Relaxed structures from a DFT study of the etch step (*O)2SiF2 + HF(g) + HF(g) → (*O)SiF3 + *OH + HF(g) (HF breaking the Si-O back bond, with a second HF as the proton's relay; once the site has reacted with 1 HF) on amorphous SiO2 with 1.4 free OH per nm²

They can include metastable forms, forms that only their symmetry keeps from distorting, and reference structures, such as a clean host or a free molecule. Many lattices were held, and may come from another functional. Learned potentials proposed many of the starting structures, and made any amorphous part.

A slab (4 F, 10 H, 57 O and 29 Si atoms), relaxed in r2SCAN+rVV10 with the first 34 atoms held:
100
Lattice="12.0481 0 0 -0.1842 12.0409 0 0 0 25" pbc="T T F"
H 6.495 8.504 6
H 1.397 2.37 6.221
H 5.891 4.253 6.189
H 11.44 11.547 6.235
O 0.269 11.591 6.618
O 0.771 2.226 6.933
O 8.161 3.645 7.092
H 10.633 4.226 7.212
Si 6.606 3.958 7.436
Si 6.571 8.685 7.449
Si 0.771 0.764 7.654
O 7.192 10.182 7.744
H 2.94 4.14 7.884
Si 9.444 3.98 8.027
O 5.941 2.668 8.148
O 7.549 7.546 8.092
O 5.076 8.57 8.086
O 2.237 0.405 8.21
O 6.488 5.182 8.481
O 9.145 0.083 8.704
O 11.695 0.874 8.784
O 9.067 5.368 8.81
O 3.884 10.753 8.875
O 9.703 2.679 8.951
Si 7.654 6.183 8.968
Si 7.948 10.878 9.001
Si 3.326 0.06 9.347
Si 10.2 1.178 9.301
Si 4.285 9.267 9.312
O 8.806 9.659 9.647
O 2.968 8.441 9.835
O 6.863 11.426 10.101
O 5.329 9.28 10.562
O 2.308 11.819 10.685
Si 3.025 4.285 9.377
O 4.467 1.143 9.638
Si 5.36 2.467 9.624
O 3.024 5.875 9.589
O 4.411 3.704 10.021
O 1.806 3.605 10.219
O 6.691 2.355 10.542
O 7.307 6.424 10.526
Si 2.845 7.059 10.649
O 10.398 1.077 10.884
Si 9.128 9.44 11.266
O 1.414 6.914 11.392
O 9.105 3.199 11.604
O 4.096 7.111 11.687
O 10.58 10 11.688
Si 7.065 11.531 11.698
Si 7.696 2.445 11.77
O 11.766 3.225 11.764
Si 1.336 3.348 11.763
O 8.961 7.911 11.782
Si 10.462 2.314 11.94
Si 5.013 8.438 11.944
Si 7.619 7.005 12.002
O 7.996 10.29 12.076
Si 1.993 0.284 12.16
O 8.155 0.851 12.164
O 1.969 1.925 12.249
O 6.42 7.957 12.531
O 0.324 11.76 12.494
O 5.755 11.813 12.593
O 1.72 4.667 12.679
Si 1.07 6.191 12.809
O 4.205 9.424 12.897
O 6.89 2.981 13.022
Si 11.272 10.674 13.015
O 7.714 5.81 13.078
O 11.528 5.936 13.088
O 2.865 11.741 13.239
O 10.322 1.644 13.375
O 0.019 9.499 13.808
Si 9.145 0.554 13.926
Si 3.586 10.471 13.95
O 10.048 11.331 13.901
O 1.533 7.256 13.957
Si 5.999 11.992 14.249
O 7.593 11.655 14.381
O 9.544 4.83 14.541
Si 7.105 2.607 14.591
Si 7.996 5.363 14.619
Si 10.928 5.622 14.556
Si 1.169 8.711 14.672
O 5.965 1.47 14.847
O 2.494 9.643 14.785
O 8.537 1.86 14.893
O 4.833 11.045 14.852
O 7.137 4.09 15.231
F 10.709 7.006 15.295
F -0.05 4.811 15.372
O 7.758 6.652 15.543
H 9.412 2.51 16.029
O 0.741 8.51 16.207
H -0.064 8.021 16.393
H 8.049 6.551 16.459
F 9.862 2.828 16.82
H 9.569 4.318 17.244
F 9.398 5.239 17.407

A slab (4 F, 10 H, 57 O and 29 Si atoms), relaxed in r2SCAN+rVV10 with the first 34 atoms held:
100
Lattice="12.0481 0 0 -0.1842 12.0409 0 0 0 25" pbc="T T F"
H 6.495 8.504 6
H 1.397 2.37 6.221
H 5.891 4.253 6.189
H 11.44 11.547 6.235
O 0.269 11.591 6.618
O 0.771 2.226 6.933
O 8.161 3.645 7.092
H 10.633 4.226 7.212
Si 6.606 3.958 7.436
Si 6.571 8.685 7.449
Si 0.771 0.764 7.654
O 7.192 10.182 7.744
H 2.94 4.14 7.884
Si 9.444 3.98 8.027
O 5.941 2.668 8.148
O 7.549 7.546 8.092
O 5.076 8.57 8.086
O 2.237 0.405 8.21
O 6.488 5.182 8.481
O 9.145 0.083 8.704
O 11.695 0.874 8.784
O 9.067 5.368 8.81
O 3.884 10.753 8.875
O 9.703 2.679 8.951
Si 7.654 6.183 8.968
Si 7.948 10.878 9.001
Si 3.326 0.06 9.347
Si 10.2 1.178 9.301
Si 4.285 9.267 9.312
O 8.806 9.659 9.647
O 2.968 8.441 9.835
O 6.863 11.426 10.101
O 5.329 9.28 10.562
O 2.308 11.819 10.685
Si 3.047 4.294 9.369
O 3.103 5.887 9.539
O 4.472 1.138 9.641
Si 5.367 2.462 9.626
O 4.42 3.697 10.027
O 1.822 3.645 10.223
O 6.698 2.356 10.543
O 7.334 6.395 10.54
Si 2.842 7.04 10.617
O 10.385 1.07 10.88
O 1.382 6.805 11.28
Si 9.13 9.465 11.259
O 9.115 3.202 11.615
O 11.775 3.216 11.723
O 4.081 7.115 11.676
O 10.577 10.053 11.656
Si 7.066 11.546 11.7
Si 7.699 2.456 11.776
Si 1.341 3.363 11.758
O 8.982 7.937 11.751
Si 10.473 2.311 11.931
Si 5.018 8.422 11.947
Si 7.676 7.003 11.999
Si 1.998 0.309 12.149
O 7.991 10.298 12.079
O 8.151 0.863 12.163
O 2.011 1.948 12.238
O 0.299 11.857 12.449
O 6.426 7.898 12.527
O 5.758 11.823 12.608
O 1.675 4.665 12.701
Si 1.104 6.218 12.788
O 4.238 9.402 12.95
O 6.894 3.018 13.02
Si 11.281 10.739 12.96
O 7.92 5.844 13.108
O 2.823 11.695 13.243
O 10.365 1.627 13.358
O 11.651 6.289 13.36
O 1.9 7.364 13.672
O 0.141 9.583 13.672
Si 9.168 0.576 13.945
O 10.073 11.331 13.913
Si 3.596 10.468 13.976
Si 6.019 12.025 14.26
Si 1.263 8.666 14.4
O 7.609 11.658 14.394
Si 7.173 2.634 14.583
F 10.024 7.54 14.581
Si 8.047 5.457 14.677
O 9.708 5.059 14.805
O 6.007 1.509 14.854
O 8.578 1.88 14.85
O 2.489 9.638 14.857
O 4.828 11.091 14.866
Si 11.073 6.327 14.959
O 7.259 4.13 15.215
F 0.099 5.205 15.443
H 9.866 4.388 15.517
H 8.149 7.433 15.639
O 0.412 7.876 15.596
O 7.617 6.63 15.679
H -0.109 8.377 16.235
F 10.633 6.545 16.59
F 10.043 4.186 17.242
H 10.354 5.083 17.279

A slab (4 F, 10 H, 57 O and 29 Si atoms), relaxed in r2SCAN+rVV10 with the first 34 atoms held:
100
Lattice="12.0481 0 0 -0.1842 12.0409 0 0 0 25" pbc="T T F"
H 6.495 8.504 6
H 1.397 2.37 6.221
H 5.891 4.253 6.189
H 11.44 11.547 6.235
O 0.269 11.591 6.618
O 0.771 2.226 6.933
O 8.161 3.645 7.092
H 10.633 4.226 7.212
Si 6.606 3.958 7.436
Si 6.571 8.685 7.449
Si 0.771 0.764 7.654
O 7.192 10.182 7.744
H 2.94 4.14 7.884
Si 9.444 3.98 8.027
O 5.941 2.668 8.148
O 7.549 7.546 8.092
O 5.076 8.57 8.086
O 2.237 0.405 8.21
O 6.488 5.182 8.481
O 9.145 0.083 8.704
O 11.695 0.874 8.784
O 9.067 5.368 8.81
O 3.884 10.753 8.875
O 9.703 2.679 8.951
Si 7.654 6.183 8.968
Si 7.948 10.878 9.001
Si 3.326 0.06 9.347
Si 10.2 1.178 9.301
Si 4.285 9.267 9.312
O 8.806 9.659 9.647
O 2.968 8.441 9.835
O 6.863 11.426 10.101
O 5.329 9.28 10.562
O 2.308 11.819 10.685
Si 3.051 4.295 9.373
O 4.473 1.139 9.639
Si 5.37 2.459 9.624
O 3.07 5.885 9.58
O 4.432 3.702 10.028
O 1.828 3.616 10.205
O 6.726 2.325 10.511
O 7.321 6.414 10.529
Si 2.818 7.055 10.646
O 10.4 1.1 10.884
O 1.367 6.819 11.347
Si 9.129 9.457 11.265
O 9.115 3.211 11.632
O 11.795 3.266 11.742
O 4.051 7.136 11.709
O 10.579 10.016 11.674
Si 7.065 11.542 11.699
Si 7.699 2.46 11.761
Si 1.376 3.366 11.754
O 8.969 7.93 11.772
Si 10.498 2.347 11.922
Si 7.647 7.007 11.996
Si 5.005 8.439 11.954
O 7.987 10.296 12.081
Si 1.992 0.297 12.153
O 8.179 0.865 12.178
O 1.985 1.936 12.234
O 0.305 11.792 12.412
O 6.411 7.908 12.527
O 5.765 11.856 12.598
O 1.8 4.661 12.676
Si 1.149 6.189 12.851
O 4.249 9.444 12.935
O 6.831 3.019 12.964
Si 11.271 10.721 12.987
O 7.846 5.817 13.068
O 2.863 11.744 13.222
O 10.398 1.674 13.371
O 11.705 5.862 13.464
O 1.726 7.411 13.764
O 0.039 9.575 13.792
O 10.017 11.372 13.837
Si 9.124 0.6 13.883
Si 3.591 10.5 13.964
Si 6.182 0 14.258
O 7.589 11.71 14.409
H 11.855 1.349 14.48
Si 7.081 2.664 14.538
O 9.664 4.566 14.478
H 9.625 3.589 14.574
Si 8.171 5.324 14.573
Si 1.197 8.739 14.584
O 8.539 1.964 14.745
O 5.956 1.528 14.841
O 2.492 9.699 14.823
Si 11.577 5.147 14.936
O 4.832 11.099 14.862
F 0.443 0.882 14.986
F 11.739 3.565 15.011
O 7.167 4.157 15.168
F 1.016 5.462 15.518
O 8.199 6.61 15.522
O 0.553 8.302 15.993
F 10.82 5.928 16.107
H 8.868 6.669 16.21
H 0.839 7.458 16.356

A slab (4 F, 10 H, 57 O and 29 Si atoms), relaxed in r2SCAN+rVV10 with the first 34 atoms held:
100
Lattice="12.0481 0 0 -0.1842 12.0409 0 0 0 25" pbc="T T F"
H 6.495 8.504 6
H 1.397 2.37 6.221
H 5.891 4.253 6.189
H 11.44 11.547 6.235
O 0.269 11.591 6.618
O 0.771 2.226 6.933
O 8.161 3.645 7.092
H 10.633 4.226 7.212
Si 6.606 3.958 7.436
Si 6.571 8.685 7.449
Si 0.771 0.764 7.654
O 7.192 10.182 7.744
H 2.94 4.14 7.884
Si 9.444 3.98 8.027
O 5.941 2.668 8.148
O 7.549 7.546 8.092
O 5.076 8.57 8.086
O 2.237 0.405 8.21
O 6.488 5.182 8.481
O 9.145 0.083 8.704
O 11.695 0.874 8.784
O 9.067 5.368 8.81
O 3.884 10.753 8.875
O 9.703 2.679 8.951
Si 7.654 6.183 8.968
Si 7.948 10.878 9.001
Si 3.326 0.06 9.347
Si 10.2 1.178 9.301
Si 4.285 9.267 9.312
O 8.806 9.659 9.647
O 2.968 8.441 9.835
O 6.863 11.426 10.101
O 5.329 9.28 10.562
O 2.308 11.819 10.685
Si 3.036 4.281 9.376
O 4.467 1.141 9.634
Si 5.365 2.46 9.625
O 3.059 5.875 9.579
O 4.421 3.701 10.025
O 1.815 3.618 10.221
O 6.697 2.33 10.536
O 7.307 6.419 10.531
Si 2.847 7.053 10.633
O 10.38 1.073 10.885
Si 9.12 9.436 11.267
O 1.411 6.909 11.356
O 9.087 3.204 11.59
O 11.752 3.237 11.699
O 4.095 7.106 11.694
O 10.567 10.002 11.691
Si 7.063 11.53 11.701
Si 7.681 2.451 11.78
Si 1.325 3.352 11.761
O 8.952 7.904 11.778
Si 10.451 2.333 11.91
Si 5.001 8.457 11.944
Si 7.615 6.999 12.014
O 7.985 10.282 12.073
Si 1.979 0.29 12.154
O 8.154 0.854 12.185
O 1.959 1.928 12.231
O 6.402 7.956 12.53
O 0.303 11.779 12.477
O 5.744 11.795 12.585
O 1.704 4.68 12.664
Si 1.062 6.196 12.777
O 4.159 9.413 12.893
O 6.855 2.995 13.008
O 11.512 5.989 13.017
Si 11.249 10.7 13.011
O 7.681 5.83 13.132
H 4.796 5.858 13.177
O 2.836 11.734 13.241
O 10.339 1.68 13.367
O 0.009 9.531 13.805
Si 9.097 0.584 13.93
O 5.146 5.335 13.907
O 1.541 7.27 13.904
O 10.029 11.376 13.885
Si 3.555 10.468 13.956
Si 5.983 11.98 14.246
H 11.421 2.486 14.336
F 9.779 4.548 14.339
Si 6.675 5.488 14.415
Si 10.67 5.832 14.372
O 7.574 11.634 14.383
Si 7.072 2.612 14.587
F 0.102 3.023 14.625
F 9.791 7.105 14.603
Si 1.144 8.702 14.641
O 5.936 1.453 14.823
O 8.5 1.88 14.831
O 2.46 9.644 14.802
O 4.816 11.023 14.843
O 6.963 4.08 15.242
O 6.949 6.697 15.455
F 11.614 5.734 15.634
O 0.613 8.395 16.127
H 6.586 6.617 16.34
H 0.306 7.508 16.333

A slab (4 F, 10 H, 57 O and 29 Si atoms), relaxed in r2SCAN+rVV10 with the first 34 atoms held:
100
Lattice="12.0481 0 0 -0.1842 12.0409 0 0 0 25" pbc="T T F"
H 6.495 8.504 6
H 1.397 2.37 6.221
H 5.891 4.253 6.189
H 11.44 11.547 6.235
O 0.269 11.591 6.618
O 0.771 2.226 6.933
O 8.161 3.645 7.092
H 10.633 4.226 7.212
Si 6.606 3.958 7.436
Si 6.571 8.685 7.449
Si 0.771 0.764 7.654
O 7.192 10.182 7.744
H 2.94 4.14 7.884
Si 9.444 3.98 8.027
O 5.941 2.668 8.148
O 7.549 7.546 8.092
O 5.076 8.57 8.086
O 2.237 0.405 8.21
O 6.488 5.182 8.481
O 9.145 0.083 8.704
O 11.695 0.874 8.784
O 9.067 5.368 8.81
O 3.884 10.753 8.875
O 9.703 2.679 8.951
Si 7.654 6.183 8.968
Si 7.948 10.878 9.001
Si 3.326 0.06 9.347
Si 10.2 1.178 9.301
Si 4.285 9.267 9.312
O 8.806 9.659 9.647
O 2.968 8.441 9.835
O 6.863 11.426 10.101
O 5.329 9.28 10.562
O 2.308 11.819 10.685
Si 3.04 4.291 9.377
O 4.468 1.142 9.633
Si 5.365 2.461 9.624
O 3.047 5.881 9.588
O 4.425 3.704 10.024
O 1.822 3.62 10.223
O 6.701 2.326 10.534
O 7.308 6.41 10.529
Si 2.842 7.059 10.65
O 10.382 1.081 10.885
Si 9.127 9.447 11.266
O 1.404 6.89 11.382
O 9.092 3.212 11.597
O 11.766 3.247 11.713
O 4.085 7.12 11.698
O 10.572 10.008 11.694
Si 7.061 11.535 11.701
Si 7.685 2.453 11.776
Si 1.342 3.357 11.763
O 8.963 7.914 11.769
Si 10.463 2.345 11.898
Si 5.015 8.44 11.95
Si 7.631 6.998 11.998
O 7.985 10.287 12.076
Si 1.986 0.293 12.157
O 8.169 0.857 12.186
O 1.97 1.936 12.247
O 0.298 11.796 12.426
O 6.422 7.937 12.532
O 5.752 11.835 12.589
O 1.71 4.669 12.692
Si 1.062 6.189 12.815
O 4.23 9.424 12.92
O 6.859 3.005 13.004
Si 11.269 10.722 13.002
O 7.784 5.823 13.091
O 11.527 5.931 13.133
O 2.862 11.722 13.209
O 10.355 1.695 13.36
O 0.044 9.573 13.798
Si 9.099 0.576 13.912
O 1.538 7.286 13.926
O 10.03 11.384 13.864
Si 3.579 10.479 13.954
Si 5.986 12.011 14.253
H 11.197 2.435 14.37
O 7.572 11.643 14.389
Si 7.106 2.622 14.577
Si 10.764 6.009 14.552
Si 1.159 8.736 14.645
O 9.532 5.008 14.743
Si 7.942 5.403 14.671
F 10.189 7.479 14.713
O 5.956 1.491 14.84
O 8.528 1.879 14.81
O 2.498 9.641 14.796
F 11.889 2.874 14.903
O 4.821 11.064 14.855
F 1.061 0.629 15.198
H 0.717 1.507 15.203
O 7.11 4.105 15.218
H 7.878 7.469 15.535
F 11.792 5.772 15.727
O 7.496 6.595 15.655
O 0.587 8.456 16.122
H 0.591 7.555 16.452

A slab (4 F, 10 H, 57 O and 29 Si atoms), relaxed in r2SCAN+rVV10 with the first 34 atoms held:
100
Lattice="12.0481 0 0 -0.1842 12.0409 0 0 0 25" pbc="T T F"
H 6.495 8.504 6
H 1.397 2.37 6.221
H 5.891 4.253 6.189
H 11.44 11.547 6.235
O 0.269 11.591 6.618
O 0.771 2.226 6.933
O 8.161 3.645 7.092
H 10.633 4.226 7.212
Si 6.606 3.958 7.436
Si 6.571 8.685 7.449
Si 0.771 0.764 7.654
O 7.192 10.182 7.744
H 2.94 4.14 7.884
Si 9.444 3.98 8.027
O 5.941 2.668 8.148
O 7.549 7.546 8.092
O 5.076 8.57 8.086
O 2.237 0.405 8.21
O 6.488 5.182 8.481
O 9.145 0.083 8.704
O 11.695 0.874 8.784
O 9.067 5.368 8.81
O 3.884 10.753 8.875
O 9.703 2.679 8.951
Si 7.654 6.183 8.968
Si 7.948 10.878 9.001
Si 3.326 0.06 9.347
Si 10.2 1.178 9.301
Si 4.285 9.267 9.312
O 8.806 9.659 9.647
O 2.968 8.441 9.835
O 6.863 11.426 10.101
O 5.329 9.28 10.562
O 2.308 11.819 10.685
Si 3.033 4.284 9.379
O 4.469 1.143 9.639
Si 5.368 2.462 9.626
O 3.004 5.87 9.616
O 4.425 3.707 10.023
O 1.818 3.579 10.205
O 6.715 2.326 10.527
O 7.291 6.407 10.525
Si 2.826 7.066 10.665
O 10.389 1.088 10.884
Si 9.125 9.43 11.261
O 1.398 6.944 11.421
O 9.098 3.192 11.655
O 11.768 3.248 11.733
O 4.086 7.118 11.695
O 10.578 9.979 11.682
Si 7.062 11.519 11.7
Si 7.683 2.436 11.785
Si 1.344 3.361 11.754
O 8.952 7.897 11.753
Si 10.477 2.331 11.927
Si 5.011 8.439 11.947
Si 7.617 6.989 11.995
O 7.988 10.274 12.074
Si 1.984 0.291 12.155
O 8.174 0.836 12.186
O 1.956 1.932 12.248
O 6.418 7.94 12.536
O 0.306 11.769 12.451
O 1.738 4.694 12.633
O 5.757 11.821 12.595
Si 1.076 6.197 12.841
O 4.215 9.432 12.903
O 6.827 2.971 12.999
Si 11.274 10.673 12.996
O 7.757 5.805 13.08
O 11.545 5.951 13.175
O 2.855 11.744 13.231
O 10.399 1.618 13.363
O 0.059 9.528 13.784
Si 9.104 0.538 13.9
Si 3.584 10.484 13.948
O 10.033 11.331 13.866
O 1.565 7.272 13.971
H 11.566 1.42 14.269
Si 5.997 11.992 14.259
O 7.581 11.614 14.392
Si 10.7 6.089 14.538
F 10.034 7.536 14.53
Si 7.108 2.602 14.569
O 9.513 5.039 14.749
Si 7.917 5.396 14.664
Si 1.185 8.729 14.668
O 8.535 1.862 14.767
O 2.504 9.662 14.799
F 0.253 1.336 14.913
O 5.969 1.465 14.858
O 4.828 11.049 14.855
F 0.399 3.81 14.954
H 0.429 2.869 15.085
O 7.111 4.081 15.212
H 7.748 7.474 15.48
O 7.429 6.581 15.638
F 11.609 6.087 15.829
O 0.675 8.527 16.175
H 0.323 7.672 16.434

A slab (4 F, 10 H, 57 O and 29 Si atoms), relaxed in r2SCAN+rVV10 with the first 34 atoms held:
100
Lattice="12.0481 0 0 -0.1842 12.0409 0 0 0 25" pbc="T T F"
H 6.495 8.504 6
H 1.397 2.37 6.221
H 5.891 4.253 6.189
H 11.44 11.547 6.235
O 0.269 11.591 6.618
O 0.771 2.226 6.933
O 8.161 3.645 7.092
H 10.633 4.226 7.212
Si 6.606 3.958 7.436
Si 6.571 8.685 7.449
Si 0.771 0.764 7.654
O 7.192 10.182 7.744
H 2.94 4.14 7.884
Si 9.444 3.98 8.027
O 5.941 2.668 8.148
O 7.549 7.546 8.092
O 5.076 8.57 8.086
O 2.237 0.405 8.21
O 6.488 5.182 8.481
O 9.145 0.083 8.704
O 11.695 0.874 8.784
O 9.067 5.368 8.81
O 3.884 10.753 8.875
O 9.703 2.679 8.951
Si 7.654 6.183 8.968
Si 7.948 10.878 9.001
Si 3.326 0.06 9.347
Si 10.2 1.178 9.301
Si 4.285 9.267 9.312
O 8.806 9.659 9.647
O 2.968 8.441 9.835
O 6.863 11.426 10.101
O 5.329 9.28 10.562
O 2.308 11.819 10.685
Si 3.025 4.285 9.379
O 4.468 1.143 9.639
Si 5.361 2.467 9.624
O 3.014 5.874 9.601
O 4.418 3.709 10.021
O 1.814 3.593 10.216
O 6.693 2.347 10.542
O 7.3 6.413 10.528
Si 2.834 7.062 10.655
O 10.382 1.072 10.884
Si 9.131 9.442 11.263
O 1.404 6.933 11.404
O 9.105 3.2 11.61
O 11.763 3.223 11.711
O 4.09 7.116 11.691
O 10.584 9.995 11.684
Si 7.061 11.529 11.697
Si 7.697 2.447 11.771
Si 1.331 3.352 11.763
O 8.959 7.911 11.766
Si 10.469 2.316 11.935
Si 5.012 8.438 11.945
Si 7.624 7 11.995
O 7.994 10.287 12.076
Si 1.99 0.295 12.155
O 8.151 0.848 12.175
O 1.974 1.933 12.248
O 6.42 7.944 12.536
O 0.313 11.785 12.476
O 5.752 11.814 12.593
O 1.721 4.684 12.652
Si 1.073 6.195 12.822
O 4.217 9.426 12.907
O 6.886 2.99 13.018
Si 11.28 10.683 13.002
O 7.764 5.82 13.088
O 11.535 5.969 13.137
O 2.858 11.74 13.235
O 10.322 1.634 13.365
O 0.067 9.53 13.781
Si 9.139 0.545 13.901
O 10.043 11.321 13.887
O 1.568 7.266 13.955
Si 3.588 10.48 13.95
Si 5.999 11.999 14.249
O 7.59 11.649 14.383
Si 10.739 6.04 14.531
Si 7.108 2.616 14.587
F 0.08 3.563 14.623
F 10.105 7.499 14.623
O 9.522 5.016 14.734
Si 7.931 5.406 14.665
Si 1.188 8.719 14.657
O 5.97 1.477 14.845
O 2.506 9.655 14.802
O 8.538 1.864 14.871
O 4.835 11.053 14.854
O 7.124 4.095 15.233
H 11.56 3.131 15.254
H 7.804 7.477 15.502
H 9.711 2.425 15.729
O 7.469 6.59 15.652
F 11.695 5.947 15.787
O 0.667 8.495 16.16
F 10.505 2.583 16.257
H 0.348 7.628 16.419

A slab (3 F, 9 H, 57 O and 29 Si atoms), relaxed in r2SCAN+rVV10 with the first 34 atoms held:
98
Lattice="12.0481 0 0 -0.1842 12.0409 0 0 0 25" pbc="T T F"
H 6.495 8.504 6
H 1.397 2.37 6.221
H 5.891 4.253 6.189
H 11.44 11.547 6.235
O 0.269 11.591 6.618
O 0.771 2.226 6.933
O 8.161 3.645 7.092
H 10.633 4.226 7.212
Si 6.606 3.958 7.436
Si 6.571 8.685 7.449
Si 0.771 0.764 7.654
O 7.192 10.182 7.744
H 2.94 4.14 7.884
Si 9.444 3.98 8.027
O 5.941 2.668 8.148
O 7.549 7.546 8.092
O 5.076 8.57 8.086
O 2.237 0.405 8.21
O 6.488 5.182 8.481
O 9.145 0.083 8.704
O 11.695 0.874 8.784
O 9.067 5.368 8.81
O 3.884 10.753 8.875
O 9.703 2.679 8.951
Si 7.654 6.183 8.968
Si 7.948 10.878 9.001
Si 3.326 0.06 9.347
Si 10.2 1.178 9.301
Si 4.285 9.267 9.312
O 8.806 9.659 9.647
O 2.968 8.441 9.835
O 6.863 11.426 10.101
O 5.329 9.28 10.562
O 2.308 11.819 10.685
Si 3.036 4.288 9.376
O 4.467 1.139 9.631
Si 5.359 2.461 9.622
O 3.096 5.881 9.565
O 4.412 3.696 10.027
O 1.812 3.649 10.236
O 6.677 2.345 10.547
O 7.326 6.407 10.539
Si 2.887 7.049 10.634
O 10.343 1.043 10.883
Si 9.117 9.452 11.262
O 1.466 6.918 11.352
O 9.071 3.189 11.597
O 11.727 3.165 11.663
O 4.149 7.092 11.681
O 10.556 10.026 11.685
Si 7.045 11.527 11.704
Si 7.662 2.448 11.79
Si 1.279 3.347 11.752
O 9.004 7.897 11.755
Si 10.42 2.292 11.929
Si 5.036 8.447 11.943
Si 7.662 6.99 12.009
O 7.966 10.268 12.071
Si 1.967 0.287 12.154
O 8.107 0.853 12.184
O 1.949 1.932 12.24
H 10.79 6.807 12.473
O 6.447 7.944 12.527
O 0.29 11.783 12.484
O 11.345 6.036 12.644
O 5.72 11.773 12.589
O 1.531 4.67 12.702
Si 0.902 6.205 12.706
O 4.201 9.387 12.915
O 6.851 3.018 13.026
Si 11.224 10.716 13.017
O 7.782 5.841 13.153
O 2.812 11.697 13.239
O 10.296 1.644 13.369
H 4.934 5.994 13.355
O -0.049 9.521 13.796
O 1.342 7.218 13.907
O 10.006 11.351 13.916
Si 9.098 0.583 13.958
Si 3.536 10.431 13.955
O 5.282 5.626 14.173
Si 5.959 11.978 14.249
O 7.552 11.632 14.39
Si 6.855 5.526 14.497
F 8.729 8.546 14.517
Si 7.081 2.608 14.599
Si 1.07 8.672 14.633
O 5.922 1.463 14.817
O 2.432 9.563 14.754
O 4.781 11.025 14.849
O 8.49 1.866 14.87
O 7.062 4.086 15.259
O 7.332 6.626 15.603
Si 8.346 7.822 15.859
O 0.584 8.439 16.151
H 11.836 7.924 16.315
F 9.706 7.312 16.474
F 7.731 8.865 16.844

A slab (3 F, 9 H, 57 O and 29 Si atoms), relaxed in r2SCAN+rVV10 with the first 34 atoms held:
98
Lattice="12.0481 0 0 -0.1842 12.0409 0 0 0 25" pbc="T T F"
H 6.495 8.504 6
H 1.397 2.37 6.221
H 5.891 4.253 6.189
H 11.44 11.547 6.235
O 0.269 11.591 6.618
O 0.771 2.226 6.933
O 8.161 3.645 7.092
H 10.633 4.226 7.212
Si 6.606 3.958 7.436
Si 6.571 8.685 7.449
Si 0.771 0.764 7.654
O 7.192 10.182 7.744
H 2.94 4.14 7.884
Si 9.444 3.98 8.027
O 5.941 2.668 8.148
O 7.549 7.546 8.092
O 5.076 8.57 8.086
O 2.237 0.405 8.21
O 6.488 5.182 8.481
O 9.145 0.083 8.704
O 11.695 0.874 8.784
O 9.067 5.368 8.81
O 3.884 10.753 8.875
O 9.703 2.679 8.951
Si 7.654 6.183 8.968
Si 7.948 10.878 9.001
Si 3.326 0.06 9.347
Si 10.2 1.178 9.301
Si 4.285 9.267 9.312
O 8.806 9.659 9.647
O 2.968 8.441 9.835
O 6.863 11.426 10.101
O 5.329 9.28 10.562
O 2.308 11.819 10.685
Si 3.03 4.285 9.375
O 4.471 1.137 9.634
Si 5.361 2.462 9.624
O 3.083 5.877 9.571
O 4.404 3.691 10.028
O 1.798 3.634 10.224
O 6.684 2.365 10.546
O 7.317 6.39 10.539
Si 2.876 7.049 10.637
O 10.378 1.062 10.882
Si 9.115 9.449 11.265
O 1.453 6.9 11.356
O 9.089 3.198 11.609
O 11.721 3.233 11.719
O 4.133 7.098 11.686
O 8.975 7.905 11.731
O 10.55 10.035 11.688
Si 7.051 11.534 11.703
Si 7.672 2.453 11.79
Si 1.3 3.348 11.755
Si 10.434 2.293 11.94
Si 5.031 8.447 11.944
Si 7.661 6.992 12.004
O 7.967 10.277 12.073
Si 1.964 0.276 12.154
O 8.122 0.86 12.168
O 1.934 1.923 12.235
H 10.963 5.348 12.357
O 6.433 7.929 12.531
O 0.286 11.78 12.482
O 5.728 11.794 12.589
O 1.609 4.664 12.69
Si 0.947 6.194 12.738
O 11.385 6.082 12.814
O 4.206 9.397 12.914
O 6.865 3.018 13.029
Si 11.226 10.706 13.021
O 7.789 5.835 13.145
O 2.811 11.698 13.241
O 10.312 1.641 13.376
H 4.944 6.008 13.377
O -0.03 9.53 13.804
O 1.385 7.228 13.911
O 10.017 11.351 13.929
Si 9.111 0.579 13.968
Si 3.542 10.436 13.96
O 5.296 5.618 14.183
Si 5.966 11.989 14.249
O 7.559 11.64 14.386
Si 6.872 5.53 14.497
F 8.71 8.585 14.511
Si 7.097 2.613 14.604
Si 1.083 8.677 14.639
O 5.936 1.471 14.825
O 2.446 9.569 14.769
O 4.789 11.036 14.848
O 8.506 1.868 14.872
O 7.084 4.091 15.261
O 7.357 6.632 15.596
Si 8.358 7.839 15.848
O 0.59 8.43 16.152
H 11.82 7.947 16.302
F 9.729 7.341 16.45
F 7.739 8.863 16.852
